Relaxed structures from a DFT study of these cases:
- a 2-atom Nb cluster on bare AlN(10-10)
- a single Nb adatom on bare AlN(10-10)
- a 3-atom Nb cluster on bare AlN(10-10)
- a 4-atom Nb cluster on bare AlN(10-10)

They can include metastable forms and reference structures, such as a clean host or a free molecule. Learned potentials proposed many of the starting structures, and made any amorphous part.

A slab (Al48N48Nb4, net moment 2 μB), relaxed in rev-vdW-DF2 with the first 48 atoms held:
100
Lattice="10.556 0 0 -4.6852 8.7729 0 0 0 27.4" pbc="T T F"
N 8.3 0.931 2
N 0.482 2.393 2
N 3.22 3.856 2
N 5.958 5.318 2
N -1.861 6.78 2
N 0.877 8.242 2
Al 1.306 0.851 2.201
Al 4.044 2.313 2.201
Al 6.782 3.775 2.201
Al -1.037 5.237 2.201
Al 1.701 6.699 2.201
Al 4.439 8.161 2.201
Al 6.656 0.716 2.763
N 3.024 0.928 2.84
Al -1.162 2.178 2.763
N 5.762 2.39 2.84
Al 1.576 3.64 2.763
N -2.057 3.853 2.84
Al 4.313 5.102 2.763
N 0.681 5.315 2.84
Al -3.505 6.564 2.763
N 3.419 6.777 2.84
Al -0.767 8.026 2.763
N -4.399 8.239 2.84
N 6.92 0.221 4.64
N -0.898 1.683 4.64
N 1.84 3.146 4.64
N 4.577 4.608 4.64
N -3.241 6.07 4.64
N -0.503 7.532 4.64
Al -0.01 0.019 4.68
Al 2.728 1.482 4.68
Al 5.466 2.944 4.68
Al -2.352 4.406 4.68
Al 0.386 5.868 4.68
Al 3.124 7.33 4.68
Al 5.277 0.003 5.512
N 1.644 0.218 5.535
Al 8.015 1.465 5.512
N 4.381 1.681 5.535
Al 0.197 2.927 5.512
N 7.119 3.143 5.535
Al 2.935 4.389 5.512
N -0.699 4.605 5.535
Al 5.672 5.852 5.512
N 2.039 6.067 5.535
Al -2.146 7.314 5.512
N 4.776 7.529 5.535
Al 1.348 0.735 7.336
Al 4.116 2.212 7.338
N 0.457 2.407 7.315
N 3.224 3.884 7.314
Al -0.995 5.121 7.332
Al 1.775 6.599 7.332
N -1.881 6.796 7.323
N 0.877 8.268 7.322
N 8.288 0.96 7.367
Al 6.851 3.662 7.379
N 5.943 5.344 7.368
Al 4.49 8.04 7.375
N 3.012 0.947 8.175
Al 1.567 3.66 8.177
N 0.672 5.33 8.16
Al -0.785 8.065 8.175
Al 6.631 0.729 8.256
Al -1.157 2.222 8.26
N 5.747 2.413 8.268
N -2.054 3.899 8.293
Al 4.277 5.119 8.262
Al -3.5 6.594 8.256
N 3.381 6.797 8.291
N -4.414 8.263 8.26
N 1.853 3.125 9.914
Al 0.39 5.863 9.905
N -0.486 7.517 9.948
Al 2.73 1.484 9.958
N 6.898 0.175 10.119
N -0.869 1.696 10.112
Al 5.509 2.94 10.116
N 4.562 4.585 10.11
N -3.179 6.074 10.126
Al 5.818 8.753 10.098
Al -2.296 4.374 10.177
Al 3.121 7.262 10.174
N 1.65 0.227 10.843
Al 7.962 1.555 10.757
Al 5.635 5.941 10.754
N 4.351 1.663 10.859
N 7.143 3.127 10.941
N 4.778 7.494 10.941
Al 0.332 2.909 11.031
Al 2.899 4.254 11.037
N -0.595 4.634 10.98
N 1.963 5.99 10.969
Al -2.059 7.375 10.953
Al 0.516 8.75 10.955
Nb 0.743 5.232 12.492
Nb 1.708 0.715 12.817
Nb 3.876 1.671 12.888
Nb 1.854 3.352 13.48

A slab (Al48N48Nb4, net moment 2 μB), relaxed in PBEsol with the first 48 atoms held:
100
Lattice="10.556 0 0 -4.6852 8.7729 0 0 0 27.4" pbc="T T F"
N 8.3 0.931 2
N 0.482 2.393 2
N 3.22 3.856 2
N 5.958 5.318 2
N -1.861 6.78 2
N 0.877 8.242 2
Al 1.306 0.851 2.201
Al 4.044 2.313 2.201
Al 6.782 3.775 2.201
Al -1.037 5.237 2.201
Al 1.701 6.699 2.201
Al 4.439 8.161 2.201
Al 6.656 0.716 2.763
N 3.024 0.928 2.84
Al -1.162 2.178 2.763
N 5.762 2.39 2.84
Al 1.576 3.64 2.763
N -2.057 3.853 2.84
Al 4.313 5.102 2.763
N 0.681 5.315 2.84
Al -3.505 6.564 2.763
N 3.419 6.777 2.84
Al -0.767 8.026 2.763
N -4.399 8.239 2.84
N 6.92 0.221 4.64
N -0.898 1.683 4.64
N 1.84 3.146 4.64
N 4.577 4.608 4.64
N -3.241 6.07 4.64
N -0.503 7.532 4.64
Al -0.01 0.019 4.68
Al 2.728 1.482 4.68
Al 5.466 2.944 4.68
Al -2.352 4.406 4.68
Al 0.386 5.868 4.68
Al 3.124 7.33 4.68
Al 5.277 0.003 5.512
N 1.644 0.218 5.535
Al 8.015 1.465 5.512
N 4.381 1.681 5.535
Al 0.197 2.927 5.512
N 7.119 3.143 5.535
Al 2.935 4.389 5.512
N -0.699 4.605 5.535
Al 5.672 5.852 5.512
N 2.039 6.067 5.535
Al -2.146 7.314 5.512
N 4.776 7.529 5.535
N 8.293 0.954 7.312
Al 4.102 2.199 7.341
N 0.469 2.415 7.34
Al 6.844 3.663 7.341
N 3.206 3.872 7.325
N 5.952 5.338 7.324
Al 1.759 6.586 7.349
N -1.872 6.802 7.34
Al 4.501 8.05 7.349
N 0.862 8.261 7.312
Al 1.368 0.734 7.356
Al -0.974 5.121 7.356
Al 6.641 0.744 8.181
N 3.019 0.958 8.244
Al 9.367 2.193 8.215
N 5.747 2.419 8.221
Al 1.562 3.677 8.206
N 8.477 3.873 8.243
Al 4.294 5.139 8.18
N 0.667 5.341 8.245
Al 7.028 6.596 8.206
N 3.408 6.798 8.215
Al -0.765 8.057 8.215
N -4.414 8.265 8.245
N 6.932 0.198 9.936
N 9.659 1.655 10.04
Al 5.482 2.913 10.037
N 4.59 4.584 9.996
N -0.481 7.515 10.041
Al 2.726 1.43 10.086
N 1.867 3.127 10.061
Al -2.308 4.379 10.086
Al 0.406 5.834 10.122
N 7.315 6.037 10.061
Al 3.137 7.304 10.069
Al -4.677 8.756 10.122
Al 0.132 3.026 10.688
Al -2.192 7.422 10.689
Al 2.903 4.507 10.759
Al 5.592 5.943 10.762
N 1.658 0.2 10.911
Al 8.002 1.399 10.896
N 4.396 1.66 10.901
N 7.128 3.119 10.9
N -0.692 4.583 10.911
N 2.053 6.073 10.91
N 4.764 7.521 10.91
Al 0.655 8.75 10.896
Nb 4.754 1.694 12.921
Nb 6.902 2.842 12.919
Nb 6.97 0.13 13.176
Nb 6.34 1.311 15.064

A slab (Al48N48Nb4, net moment 2 μB), relaxed in rev-vdW-DF2 with the first 48 atoms held:
100
Lattice="10.556 0 0 -4.6852 8.7729 0 0 0 27.4" pbc="T T F"
N 8.3 0.931 2
N 0.482 2.393 2
N 3.22 3.856 2
N 5.958 5.318 2
N -1.861 6.78 2
N 0.877 8.242 2
Al 1.306 0.851 2.201
Al 4.044 2.313 2.201
Al 6.782 3.775 2.201
Al -1.037 5.237 2.201
Al 1.701 6.699 2.201
Al 4.439 8.161 2.201
Al 6.656 0.716 2.763
N 3.024 0.928 2.84
Al -1.162 2.178 2.763
N 5.762 2.39 2.84
Al 1.576 3.64 2.763
N -2.057 3.853 2.84
Al 4.313 5.102 2.763
N 0.681 5.315 2.84
Al -3.505 6.564 2.763
N 3.419 6.777 2.84
Al -0.767 8.026 2.763
N -4.399 8.239 2.84
N 6.92 0.221 4.64
N -0.898 1.683 4.64
N 1.84 3.146 4.64
N 4.577 4.608 4.64
N -3.241 6.07 4.64
N -0.503 7.532 4.64
Al -0.01 0.019 4.68
Al 2.728 1.482 4.68
Al 5.466 2.944 4.68
Al -2.352 4.406 4.68
Al 0.386 5.868 4.68
Al 3.124 7.33 4.68
Al 5.277 0.003 5.512
N 1.644 0.218 5.535
Al 8.015 1.465 5.512
N 4.381 1.681 5.535
Al 0.197 2.927 5.512
N 7.119 3.143 5.535
Al 2.935 4.389 5.512
N -0.699 4.605 5.535
Al 5.672 5.852 5.512
N 2.039 6.067 5.535
Al -2.146 7.314 5.512
N 4.776 7.529 5.535
N 8.293 0.955 7.319
Al 4.102 2.197 7.347
N 0.47 2.415 7.345
Al 6.845 3.663 7.347
N 3.206 3.872 7.331
N 5.951 5.338 7.331
N -1.872 6.802 7.346
N 0.862 8.261 7.319
Al 1.369 0.733 7.363
Al -0.974 5.12 7.363
Al 1.759 6.585 7.355
Al 4.502 8.05 7.355
Al 6.642 0.742 8.193
Al 9.369 2.193 8.227
N 5.747 2.417 8.232
Al 1.562 3.676 8.219
Al 4.295 5.137 8.195
Al 7.029 6.595 8.219
N 3.408 6.797 8.225
Al -0.765 8.055 8.227
N 3.02 0.958 8.257
N 8.477 3.872 8.256
N 0.667 5.341 8.257
N -4.413 8.265 8.257
N 6.932 0.199 9.955
N 4.59 4.583 10.018
Al 2.731 1.431 10.106
N 9.66 1.656 10.058
Al 5.484 2.911 10.052
N 1.867 3.127 10.079
Al -2.311 4.376 10.106
Al 0.405 5.833 10.142
N 7.315 6.037 10.079
Al 3.138 7.303 10.082
N -0.482 7.515 10.058
Al -4.677 8.757 10.142
Al 0.136 3.02 10.727
Al -2.189 7.416 10.728
Al 2.904 4.501 10.795
Al 5.596 5.938 10.796
N 1.661 0.199 10.931
Al 8.004 1.398 10.918
N 4.401 1.661 10.926
N 7.125 3.115 10.926
N -0.692 4.58 10.931
N 2.055 6.071 10.925
N 4.764 7.518 10.925
Al 0.654 8.748 10.918
Nb 4.75 1.687 12.971
Nb 6.91 2.84 12.97
Nb 6.979 0.111 13.218
Nb 6.352 1.288 15.126
